LaScNb2O8 (space group I-4) was studied in SevenNet-l3i5+D3(BJ) (machine-learned potential), where its formation enthalpy equals -3.03 eV/atom.

LiTaF3 (space group P63/mmc, no. 194) was studied in LAK (remark: doubtful: it includes the strain energy of another functional's geometry), where its formation enthalpy equals -2.19 eV/atom.

Within PET-MAD-S 1.6 (machine-learned potential), Li6Pb5Al (space group P3m1) is found to have a formation enthalpy of -0.23 eV/atom.

Within r2SCAN meta-GGA, TiNbAl4 (space group Amm2) (remark: doubtful: it includes the strain energy of another functional's geometry) is found to have a formation enthalpy of -0.38 eV/atom.

Within GGA-PBEsol, BaSnZr2O6 (space group P4/mmm, no. 123) is found to have a formation enthalpy of -2.90 eV/atom.

Within GGA-PBE, Ru2IrNiAl4 (space group R-3m, no. 166) is found to have a formation enthalpy of -0.78 eV/atom.

Within DFT-LDA, Ge3Si (space group P-4m2) is found to have a formation enthalpy of 0.01 eV/atom.

TiSiO4 (space group P21/c, no. 14) was studied in GGA-PBEsol, where its formation enthalpy equals -2.92 eV/atom.